At the r²SCAN+D3(BJ) level, 1T-ZrTe2 (P-3m1) (+0.8% uniaxial strain along [1-100]) shows an average lateral strain of -0.183 %. According to r²SCAN+D3(BJ), Sn4SSe6Te (P3m1) (+1.5% uniaxial strain parallel to [11-20]) has an average lateral strain of -0.469 %. At the r2SCAN level, Pd2Rh2SbAs (P4mm) (-2% uniaxial strain parallel to [110]) shows an average lateral strain of 0.583 %. At the r2SCAN level, Ti4Mn3Fe (I4/mmm) (+0.8% uniaxial strain along [001]) shows an average lateral strain of -0.189 %. According to HSE06, Hg2Cd2MgTe5 (I-4m2) (+1% uniaxial strain parallel to [001]) has an average lateral strain of -0.388 %. According to r2SCAN, CSi7 (P-4m2) (-1.5% uniaxial strain parallel to [110]) has an average lateral strain of 0.403 %. According to PBEsol, 2H-CuGaO2 (P63/mmc) (+2% uniaxial strain along [0001]) has an average lateral strain of -0.584 %. At the r2SCAN level, In3Ni2 (P-3m1) (-1.2% uniaxial strain parallel to [0001]) shows an average lateral strain of 0.329 %. According to r2SCAN, Ta2Co (I4/mcm) (-0.8% uniaxial strain along [001]) has an average lateral strain of 0.208 %. According to r2SCAN, CdAg2AuSc4 (R-3m) (+3% uniaxial strain parallel to [0001]) has an average lateral strain of -0.720 %. At the r2SCAN level, CuIr6Fe (P4/mmm) (-1.2% uniaxial strain parallel to [110]) shows an average lateral strain of 0.357 %. At the PBEsol level, RhNiMnTa (I-4m2) (+1.5% uniaxial strain parallel to [001]) shows an average lateral strain of -0.548 %. At the r2SCAN level, Nb3Co2NiSi3 (P3m1) (+2% uniaxial strain along [0001]) shows an average lateral strain of -0.606 %. According to PBEsol, Ag3Co6Ru (P3m1) (+1.2% uniaxial strain parallel to [1-100]) has an average lateral strain of -0.362 %. At the r2SCAN level, AlMo4W2Ti (R3m) (-2% uniaxial strain parallel to [0001]) shows an average lateral strain of 0.621 %. According to HSE06, HgMgGe2P4 (I-4) (-2.4% uniaxial strain parallel to [001]) has an average lateral strain of 0.845 %.